First-principles data

| formula | case | theory | remark | shortest Si–Co bond length [Å] | longest Si–Co bond [Å] | shortest Si–Si bond [Å] | max. Si-Si bond distance [Å] | Si–Si(adsorbate) bond length [Å] |
|---|---|---|---|---|---|---|---|---|
| clean Si-Co-Si trilayer-terminated CoSi2(111) | surface Si atom (bonded to 3 Co and 2 Si, and to Si of the adsorbate; level with the adsorbate-free surface's top heavy atom) beside reacted SiBr4 (split into Br2Si (on Co and Si) and 2 × Br (on Co and Si)), coverage = 0.91/nm2 | r²SCAN+rVV10 | other products may be lower | 2.23 | 2.38 | 2.56 | 2.61 | 2.37 |